Simulation summary

At the r2SCAN+rVV10 level, the reaction [C6H4N3]* + MoO2Cl2 → Cl* + [C6H4N3]MoO2Cl at a full inhibitor layer of benzotriazole (bound by benzotriazole + NH2* → C6H4N3* + NH3; 3.4 per nm²) on amorphous Si3N4 with 4.3 NH2 and 4.3 NH per nm² (1.16 nm² cell) (remark: an unconfirmed saddle; one patch of a glass that a learned potential made; the slab has a lower form) shows a Bader charge of the reacting Si atom at the transition state of 3.07 e, a Bader charge of the reacting N atom at the transition state of -0.13 e, a Bader charge of the reacting Mo atom at the transition state of 2.53 e and a Bader charge of the reacting Cl atom at the transition state of -0.72 e. According to r2SCAN+rVV10, the reaction [C5H9O2]* + Hf(NMe2)4 → NMe2* + [C5H9O2]Hf(NMe2)3 (Hf(NMe2)4 = tetrakis(dimethylamido)hafnium) at a full inhibitor layer of pivalic acid (bound by tBuCOOH + OH* → C5H9O2* + H2O; 2.8 per nm²) on amorphous SiO2 with 4.1 OH/nm² (1.45 nm² supercell) (remark: an unconfirmed saddle; one patch of a glass that a learned potential made; the slab has a lower form) has a Bader charge of the reacting Si atom at the transition state of 3.31 e, a Bader charge of the reacting O atom at the transition state of -1.44 e, a Bader charge of the reacting Hf atom at the transition state of 2.52 e and a Bader charge of the reacting N atom at the transition state of -1.22 e.